DFT results

formula & space group & case & theory & remark & result & measured \\
\hline
2H-VSe2 & P63/mmc & - & r2SCAN+rVV10 & - & E_form -0.85 eV atom⁻¹ & - \\
LiSbSeS & No. 62 & - & HSE06 & - & computed E_g^dir 2.29 eV & - \\
GaO & No. 58 & - & rev-vdW-DF2 & - & net magnetization 0.00 μB/atom & - \\
RbErZnSe3 & No. 63 & (130) face & r2SCAN+rVV10 & - & surface energy 0.46 J m-2 & - \\
BiSbO3(SeO4) & No. 148 & - & r2SCAN+rVV10 & - & net magnetization 0.00 μB/atom & - \\
Cu2PoO4 & No. 88 & (211) face & r2SCAN+U+rVV10 & may be polar & surface energy 1.23 J m-2 & - \\
wurtzite-derived Mg2SbN3 & - & - & r2SCAN & - & net magnetization 0.00 μB/atom & - \\
Co2BeAl & No. 225 & - & r2SCAN, from the Fermi surface & - & average plasma frequency 5.87 eV & - \\
TeSe2O6 & No. 14 & - & HSE06 & - & computed E_gap 2.92 eV & - \\
413 MAX phase AlTi4N3 & - & - & r2SCAN & - & mass per unit volume 4.81 g cm⁻³; energy above the lowest-energy combination of other phases -23 meV/atom; atomization energy per atom 6.23 eV atom⁻¹; DOS at E_F 0.15 per eV per atom & density = 4.76 g/cm³ (hexagonal, calculated from lattice parameters) \\
BaCaMg2Nb2N6 & No. 59 & - & HSE06 & - & computed E_g^dir 1.83 eV & - \\
Sc2ZrRu2Ag2 & No. 139 & - & r2SCAN & - & mass per unit volume 8.09 g cm⁻³; energy above the lowest-energy combination of other phases 9 meV/atom; atomization energy per atom 5.11 eV atom⁻¹; DOS at E_F 0.32 per eV per atom & - \\
SrCaLa2Sb2Te2 & No. 139 & - & r2SCAN & - & net magnetization 0.00 μB/atom & - \\
Y5Ni6 & No. 65 & - & r2SCAN & - & mass per unit volume 6.23 g cm⁻³; energy above the lowest-energy combination of other phases 3 meV/atom; atomization energy per atom 4.77 eV atom⁻¹; DOS at E_F 0.70 per eV per atom & - \\
Mg2Fe3Ni9P7 & P21/m & - & r2SCAN & - & cell volume per atom 11.9 Å^3/atom & - \\
Cu2Te3 & No. 51 & (010) face & r2SCAN & - & work function Φ 4.94 eV & - \\
Li2BeGaAlS5 & No. 5 & - & r2SCAN+rVV10 & - & E_form -1.28 eV atom⁻¹ & - \\
Ti6MnCu4Cd2 & No. 139 & - & r2SCAN & - & cell volume per atom 15.2 Å^3/atom & - \\
RhPO4 & Imma & - & r2SCAN & - & net magnetization 0.00 μB/atom & - \\
PbO2 & No. 141 & - & r2SCAN & with most of the surface rearranged & area-weighted mean surface energy from the Wulff construction 0.64 J m-2; percentage of total facet area from the dominant form in the equilibrium morphology 53 %; equilibrium morphology flatness 1; elongation of the Wulff polyhedron 1.24; sphericity of the equilibrium crystal shape 0.90; formation energy of a 5 nm nanoparticle -0.803 eV atom⁻¹ & - \\
Y6Nb3C8 & No. 162 & compare: mixture & RPBE against the same mixture relaxed again & - & energy above the competing-phase mixture (RPBE) 92 meV/atom & - \\
Mg3HgS4 & P-43m & - & r2SCAN & - & E_form -1.28 eV atom⁻¹ & - \\
Tl2Mg11Cd4Te16 & Cm & (021) surface & r2SCAN & - & surface energy 0.26 J m-2 & - \\
VO(OH) & Pnma & - & r2SCAN & - & largest local moment 1.53 μB; magnetisation μ_0M 0.67 T; magnitude of the spin polarisation P at the Fermi energy 100 %; FM stabilisation energy against the most favourable competing order 4.1 meV per magnetic atom & - \\
chalcopyrite ZnSnN2 & No. 122 & (110) face & r2SCAN & - & surface energy 1.69 J m-2 & - \\
Mg2BeS3 & No. 36 & - & HSE06 & - & computed E_gap 4.90 eV & - \\
Cs4SnSe4 & P-43n & (110) surface & r2SCAN+rVV10 & - & surface energy 0.40 J m-2 & - \\
BaLaScRuSiO3 & No. 129 & - & PBEsol & - & cell volume per atom 16.2 Å^3/atom & - \\
BiAs3O9 & Cc & - & r2SCAN & - & self-trapped hole (STH) binding energy 0.61 eV; self-trapped hole (STH) level above E_v 1.43 eV & - \\
Mn2GeO6 & No. 136 & - & r2SCAN+U & - & largest local moment 2.54 μB; magnetisation μ_0M 0.00 T; FM stabilisation energy against the most favourable competing order -18 meV per magnetic atom & - \\
θ-CuAl2 & - & (101) face & r2SCAN & - & surface energy 1.22 J m-2 & - \\
perovskite InCrO3 & - & - & r2SCAN+U & - & rigidity modulus 99 GPa; E-modulus 256 GPa & - \\